Calculations on C on O's site next to Ta on Hf's site in monoclinic HfO2 in P21/c (charge -2, spin 1/2, on the O site with 4 Hf at a mean 2.20 Å, about C1 symmetry) with PBEsol on HSE06 geometries yield a net spin magnetization summed over all C sites of 0.02 electrons, a net spin magnetization summed over all Hf sites of 0.28 electrons, a net spin magnetization summed over all O sites of 0.28 electrons and a net spin magnetization summed over all Ta sites of 0.42 electrons.

With r²SCAN+rVV10, we obtain for a substrate-free ZrO2 film 5 cation layers thick, cut parallel to the (111) plane of the cubic Fm-3m crystal (45 Å² surface cell, 1 HF added to each of the top and bottom faces) (remark: not checked against measurements; the film left that phase as it relaxed, and what it became depends on the search) a cation layer 1–2 spacing (surface layer = 1, avg. of both sides) of 2.993 Å and a cation layer 2–3 spacing (surface layer = 1, avg. of both sides) of 2.987 Å.

Calculations on an adlayer of ZrCp on Al-terminated D023-ZrAl3(110) (in-plane cell area 2.45 nm²) with r²SCAN+rVV10//rev-vdW-DF2 (remark: not checked against measurements; at best metastable in rev-vdW-DF2; a forced packing, past saturation) yield an average formation energy per adsorbed species at 4.5 per square nanometre, referred to solid zirconium and the gases CH4 and H2 of 4.86 eV.

With rev-vdW-DF2, we obtain for the Rh(111) surface step N2O(a) → NO(a) + N(a) (1.9 MeCp/nm² preadsorbed) (in-plane cell area 1.57 nm²) (remark: not checked against measurements) a reaction energy relative to isolated adsorbed species, without coadsorbate interactions of -1.77 eV.

Calculations on interstitial C in β-Ga2O3 in C2/m (charge +4, no free-carrier scattering, 1e20 defects/cm³) with r²SCAN + T-matrix and Boltzmann transport (remark: this method missed its lab check on dopants that give free carriers; the defect's scattering is probably a little low; the longest shear waves are probably too slow) yield a defect contribution to the mean phonon scattering rate at 1 THz of 560 ns⁻¹.

With PBEsol ΔSCF on r²SCAN+rVV10 geometries, we obtain for a C atom (in a molecule with no bond to the surface; bonded to H, 2 C and Ru; C-C 1.42 Å, C-Ru 2.22 Å; one of 6 alike) of intact adsorbed (benzene)(1,3-cyclohexadiene)ruthenium on non-crystalline SiO2 carrying 4.1 OH per nm² of surface (coverage = 0.69/nm2) (remark: not checked against measurements; one small patch, and a learned potential made the glass; the surface is metastable, as it has a lower form) a core-level C 1s binding-energy shift (relative to C bonded to H, 2 C and Ru in gaseous Ru(C6H6)(chd), a mean over 6 such atoms) of -0.22 eV.

Calculations on an In atom (with a share of the trapped electrons; neighbours O at 2.15, 2.22, 2.23 and 2.55 Å; nearest metal In at 3.05 Å; 1.82 Å from the defect) at an O vacancy with one H 4.3 Å away (charge -1; as H on metal; the missing O was bonded to 2 In and 1 Ga; the metals nearest to the vacant site are In at 1.8 Å, In at 2.0 Å, In at 2.2 Å, In at 2.3 Å and In at 3.8 Å) in In-Ga-O in the amorphous phase (In:Ga at. ratio 2:1) with LAK ΔSCF on r²SCAN geometries (remark: not checked against measurements; a learned potential made the glass; it may ionize in a larger cell; metals trap two of the electrons, and in HSE06 such forms are almost never as stable as charge +1; without the cell's charged background, about 0.2 eV higher per unit of positive charge) yield an In 3d BE shift vs. mean In BE of the defect-free film of -0.15 eV.

Calculations on a slab model of the orthorhombic Pca21 Hf0.5Zr0.5O2 (111) surface (free-standing, 6 cation layers) (polar axis c, Hf and Zr in alternate planes, with 1 × (OH⁻ added on the positive face and H⁺ added on the negative face), doped with 1 La for Hf and 1 interstitial H per 45 Å² cell, dopants in the outermost cation layer at the polarization's positive face) with LDA on r²SCAN+rVV10 geometries (remark: not checked against measurements) yield a solution energy relative to hexagonal La2O3, H2O and monoclinic HfO2 of -2.504 eV per La.

Calculations on the band of the antisymmetric N-C stretch of CH3 bonded to N (the highest in wavenumber of 3 such; one mode per cell) at the reacting site after the step Hf(NMe2)4 → Hf(NMe2)3* + NMe2* on bare AlN(10-10) (0.9 nm² cell) with DFT (PBEsol) (remark: not checked against measurements; the product may have lower forms) yield an infrared intensity per cell for polarization perpendicular to the surface of 3.2 km/mol.

With r²SCAN on HSE06 geometries, we obtain for an iridium-for-titanium substitution (IrTi) in rutile (titanium dioxide) (charge +3, spin 1, about D2h symmetry, nucleus: O with 1 Ir at 1.89 Å and 2 Ti at 2.10 Å, 1.89 Å from the atom with the most spin, mean of 2 alike) (remark: the ground state is unsure; in a test radical the isotropic part was over 25% off the all-electron value) an isotropic part of the ¹⁷O hyperfine tensor of 3.71 MHz and an A_dip(¹⁷O) (A∥ = A_iso + 2A_dip) of 9.20 MHz.

Calculations on gaseous InMe2(CF3) (name: dimethyl(trifluoromethyl)indium) with G0W0@ωB97X-D3(BJ)//ωB97X-D3(BJ) yield an IE of occupied level 1, numbered from the top with degenerate levels merged of 10.0 eV.

Calculations on Ta on Si's site at the Si core of the 90° Shockley partial in SiC in F-43m (Burgers vector 1/6⟨112⟩, line along ⟨110⟩, glide plane (111), core structure: glide set, with the double-period reconstruction, one defect per 12.3 Å of line) with HSE06 on r²SCAN geometries (remark: not checked against measurements) yield a thermodynamically stable defect charge state at the core, midgap Fermi level of 1 e, a most stable charge state in the bulk with the Fermi level at mid-gap of 1 e and a (+1/0) transition level above the bulk valence band maximum for the defect at the dislocation core of 2.02 eV.

Calculations on an added N atom (bonded to 1 N at 1.36 Å, 2 Ti at 2.00 to 2.03 Å and 1 Zr at 2.35 Å; 0.7 Å outside the electrode's outer plane) at N on O's site (0.7 Å outside the electrode's outer plane) in a stack of monoclinic ZrO2(010) sandwiched between TiN(001) electrodes with an excess of 5.5 O atoms/nm² with r²SCAN ΔSCF (remark: atoms' shifts narrowly missed their lab check; one small model of the interface; includes a wider rearrangement of the stack; atoms move off their sites) yield a N 1s CEBE (zero at E_F, scale calibrated to one measured line) of 397.48 eV and a N 1s core-level shift relative to the mean binding energy inside the defect-free electrode of 0.30 eV.

With DFT (r2SCAN), we obtain for a vanadium-for-germanium substitution in tetragonal germanium dioxide (spin magnetic moments of 0 and 1 μB in charge states +1 and 0, respectively) (remark: such barriers missed their lab check, and real ones can be far lower) a ΔE_b for electron capture, q = +1 (classical, from potential energy curves along the configuration coordinate) of 0.57 eV, a Marcus barrier for electron capture in charge state +1 of 0.62 eV, a classical hole capture barrier at charge 0 from the configuration coordinate diagram of 0.04 eV and a Marcus hole-capture barrier, q = 0 of 0.04 eV.

Calculations on the formation of CpNiH and Si(CH2CHCH2)(CH3)3 from CpNi(allyl) and SiH(CH3)3 by gas-phase ligand exchange with ωB97M-V//ωB97X-D3(BJ) (remark: not checked against measurements; part of the path wasn't followed, so the barrier may be higher) yield an enthalpy of activation at 298 K (singlet pathway, from separated reactants) of 99.7 kJ mol⁻¹.

With transition-state theory on r²SCAN+rVV10, we obtain for the reaction Se-Se + HBr → Se-Br + H-Se of one molecule with one Se-Se bond in amorphous-phase GeSe2 (at one 2.41 Å bond picked for a low transition state, with the attacked Se bonded to 1 Ge and 1 Se, and the leaving Se to 1 Ge and 1 Se at an angle of 86° to the bond) (remark: not checked against measurements; a learned potential made the glass; no tunnelling or back reaction) a log10 of the pre-exponential factor in s⁻¹ at 25 °C, including the zero-point contribution of 12.5, a base-10 logarithm of the unimolecular rate constant in s⁻¹ for reaction of the pre-reactive complex at 400 °C of 4.7, a log10 of the reaction rate per bond in s⁻¹ at 400 °C, in equilibrium with the gas at 1 bar of -0.5, a log10 of the pre-exponential factor in s⁻¹ at 400 °C, including the zero-point contribution of 12.7, a base-10 logarithm of the unimolecular rate constant in s⁻¹ for reaction of the pre-reactive complex at 900 °C of 8.2 and a log10 of the reaction rate per bond in s⁻¹ at 900 °C, in equilibrium with the gas at 1 bar of 2.2.